BEEF-vdW on rescaled rev-vdW-DF2 geometries gives substitutional Sn at a lattice site 0.7 Å below the stepped Mo(321) surface (remark: the same calculation in rev-vdW-DF2 missed its lab check on pure metals; run without spin, though it may be magnetic) a Sn-for-Mo substitution energy vs. α-Sn(s) and Mo(s) of -1.39 eV and an energy change on moving the impurity to this site from an equivalent site 4.0 Å below the surface of -2.14 eV.

BEEF-vdW on rescaled rev-vdW-DF2 geometries predicts that the Si-terminated tetragonal MoSi2(112) surface with one Si atom at 0.5 Å depth replaced by Ga (remark: the same calculation in rev-vdW-DF2 missed its lab check on pure metals) has a formation energy of substitutional Ga at the Si site relative to GaH3(g) − 3/2 H2(g) and Si(s) of -1.35 eV and an energy change on moving the impurity to this site from an equivalent site 4.4 Å below the surface of -0.69 eV.